{"formula": "an adatom of Ni on free-standing monolayer MoS2 (2H) under 2% biaxial compression", "xc": "DFT-HSE06", "remark": "a hybrid suits the metal reservoir poorly; not checked against measurements", "zero-charge defect formation energy, bulk fcc nickel reservoir [eV]": 1.57}
{"formula": "CH on Se's site in free-standing monolayer PdSe2 (pentagonal)", "xc": "DFT-HSE06", "remark": "a hybrid suits the metal reservoir poorly; not checked against measurements", "formation energy when neutral (from graphite, H2 gas and solid Se) [eV]": 3.25}
{"formula": "substitutional nitrogen pair on neighboring Se sites in opposite sublayers of substrate-free monolayer MoSe2 (2H phase)", "xc": "r²SCAN+rVV10", "remark": "a lower bound, as the guest's own compounds aren't counted; not checked against measurements", "neutral-state formation energy, Mo-rich, relative to N2 gas for N [eV]": 0.66, "neutral-state formation energy, Se-rich, relative to N2 gas for N [eV]": 2.71}
{"formula": "Os on Pt's site in free-standing monolayer 1T-PtS2", "xc": "DFT-HSE06", "remark": "a hybrid suits the metal reservoir poorly; not checked against measurements", "formation energy when neutral (from hcp Os and fcc Pt) [eV]": 1.45}
{"formula": "single Cl adatom on a free-standing 2H WS2 monolayer with 2% in-plane biaxial compression", "xc": "rev-vdW-DF2", "remark": "not checked against measurements", "E_form (neutral, from Cl2 gas) [eV]": 0.48}
{"formula": "In_Se defect in a free-standing 1T-PtSe2 monolayer", "xc": "r²SCAN+rVV10", "remark": "depends on the cell's size; not checked against measurements", "E_form of the neutral defect relative to elemental solid In and solid Se [eV]": 1.62}